Computed values

- amorphous SiO2 with 4.1 OH/nm², reaction O-[C3H9Si]* + MoO2Cl2 → O-MoOCl2(O[C3H9Si])* at a full inhibitor layer of (diethylamino)trimethylsilane (bound by SiMe3(NEt2) + H* → SiC3H9* + C4H11N; 2.8 per nm²), A = 1.45 nm² per cell: rev-vdW-DF2//r2SCAN+rVV10 (remark: not checked against measurements; one patch of a glass that a learned potential made; the slab has a lower form) E_TS relative to the separated reactants 1.05 eV, transition-state energy relative to the adsorbed state 1.43 eV, energy of the adsorbed products relative to the separated reactants -0.09 eV